In6N3PAs2 in P31m; PBEsol; bulk elastic modulus 80 GPa
magnesium gold indium germanide Mg3Au2In3Ge in Cm; PBEsol; atomic volume 21.3 Å³/atom
Cr3C2 (chrome carbide) in Cmcm, Fe-for-Cr substitution (site 2 of 2), 1 in every 18 substituted; HSE06; D(E) averaged from about 0.4 eV below to about 0.4 eV above E_F 0.461 states/eV per atom
YNb2Al4 intermetallic in I4/mmm, Ta-for-Nb substitution, 1 in every 8 substituted; r2SCAN; substitution energy 0.17 eV
AgZnCdTlS4 in I-4; r2SCAN; atomic volume 23.8 Å³/atom
yttrium ruthenium phosphide YRu4P2 in P4_2/mnm, (0 0 1) facet, 7.5 Å thin film; HSE06; calculated E_gap 0.00 eV
U3Au3Sn4 intermetallic in I-43d; PBEsol (remark: not the ground state); cell parameter a 9.735 Å
potassium thallium oxide KTlO2 in R-3m, (11-20) facet, 8.6 Å thin film; HSE06; calculated E_gap 2.52 eV
zirconium titanium tungsten silicide Zr3TiW2Si4 in Amm2; PET-OMAD-S (machine-learned potential); formation energy from the elements -0.77 eV atom⁻¹
scandium zinc silicide Sc3Zn4Si2 in P-62m, (10-10) facet, 5.6 Å thin film; PBEsol; surface formation energy 1.77 J/m2
BaYBi in I4/mmm; HSEsol; D(E) averaged from about 0.2 eV below to about 0.2 eV above E_F 1.072 states/eV per atom
Mo4P3As5 in Cm; r2SCAN; cell parameter a 8.868 Å; unit cell dimension b 3.264 Å; unit-cell edge length c 13.39 Å
Zn3GaAlN4 in Cc, neutral Zn-on-Ga antisite, 36-atom cell; r2SCAN; total spin moment m_s of the cell 1 μ_B; max. atomic spin moment m_s 0.310 μ_B
Mg4Ge2SnSiN8 in C2; MACE-MPA-0 (machine-learned potential); atomic volume 12.4 Å³/atom
Mg3BN3 in P63/m, (0001) surface, 6.7 Å film; PBEsol; surface formation energy 0.78 J/m2
La2Ru2Ga2C in C2/m, (010) surface, 10.6 Å film; PBEsol; work function Φ 3.64 eV